PBE0-D3(BJ)//ωB97X-D3(BJ) predicts that the reactant complex of the gas-phase abstraction by OH from Ta(N(CH3)2)5, giving Ta(CH3NCH2)(N(CH3)2)4 and H2O (multiplicity: doublet) (remark: not checked against measurements) has an enthalpy relative to the separated reactants at 298 K of -215.0 kJ/mol.
PBEsol (partly with r²SCAN force constants) + T-matrix and Boltzmann transport gives silicon-site ruthenium in 4H-silicon carbide (P6_3mc) (4H, hex. Si site, net charge +1, 1 unpaired spin, excl. free-carrier scattering, orientation avg.) (remark: the same calculation in r2SCAN missed its lab check on dopants that give free carriers; the defect's scattering is probably a little low; leaves out scattering by the defect's spin or reorientation; rough, as its electronic state depends on the k-points; the force constants are rough; sensitive to a small gap between the defect's levels) a concentration of defects at which the phonon thermal conductivity at 300 K falls by 10% of 1.1e+18 per cm³ and a concentration of defects at which the phonon thermal conductivity at 300 K falls by 50% of 3.8e+19 per cm³.